{"formula": "Rh2TlSi", "sg": "No. 59", "xc": "r²SCAN", "V/N [A^3/atom]": 17.0}
{"formula": "MgZnSnSe4", "sg": "No. 82", "xc": "r2SCAN+rVV10", "V/N [A^3/atom]": 26.3}